Simulation summary

Task: estimate the DFT-HSE06 result for a vacant O site near the interface of orthorhombic-phase HfO2(100) on amorphous SiO2 (distance to interface 2 = 3.3 Å, in a-SiO2, Si coordination number 2) (remark: one site in one model; a metastable level; this method missed its lab check; includes rebonding).
Answer: vertical level above valence band of orthorhombic HfO2 (charge +2 to +1) 5.10 eV, relaxation energy after the vertical transition (charge +2 to +1) 2.88 eV and mass-weighted displacement ΔQ between the charge states (+2/+1) 11.5 amu^½ Å